Computed values

compound & space group & functional & result \\
\hline
Al4NAsSb2 & R3m, no. 160 & r2SCAN & DOS within ~0.2 eV of EF 0.150 states/eV per atom \\
platinum germanide (PtGe) & F-43m, no. 216 & LDA (VWN) & DOS within ~0.2 eV of EF 0.425 states/eV per atom; ⟨vF⟩ 9.361 10⁵ m/s \\
iron nickel aluminum antimonide (Fe3Ni3AlSb) & Amm2, no. 38 & PBEsol & DOS within ~0.2 eV of EF 0.794 states/eV per atom; electron spin polarization in an energy window around EF -30.82 %; highest spin moment of any atom 1.998 Bohr magnetons \\
MgAl intermetallic & P4/mmm, no. 123 & PBEsol & DOS within ~0.2 eV of EF 0.404 states/eV per atom; ⟨vF⟩ 11.66 10⁵ m/s; shear modulus (VRH average) 33.19 GPa; Young's modulus (Voigt–Reuss–Hill average) 83.55 GPa; C11 103.9 GPa; C12 27.12 GPa \\